Task: estimate the r2SCAN result for BaAg6Ge2 [P4/mmm].
Answer: closest Ge–Ge contact distance 2.58 Å, dNN(Ag–Ge) 2.69 Å, closest Ag–Ag contact distance 2.85 Å and dNN(Ba–Ge) 3.50 Å

Q: What does r2SCAN give for Mn2Pd3Cu2 [C2/m]?
A: The volume dependence of the magnetic moment, ∂ln m/∂ln V is 0.38 and the bulk modulus is 148 GPa.